Simulation summary

When Ti6Cd2C (Fm-3m) is calculated with r2SCAN, the calculated band gap is 0.00 eV. We ran SCAN on orthorhombic BeSe2 (Pnnm, No. 58) (at 6 GPa) and found that its calculated band gap is 0.37 eV.